Computed values

| Compound | Space group | Case | Method | Average nearest-neighbor distance ⟨d<sub>NN</sub>⟩ [Å] | Distance between the top and bottom atomic planes of the slab [Å] | Minimum interatomic distance [Å] |
|---|---|---|---|---|---|---|
| In2Ga2AlAs5 | R3m | (11-20) surface, 6.3 Å film | PBE | 2.531 | 4.957 | 2.452 |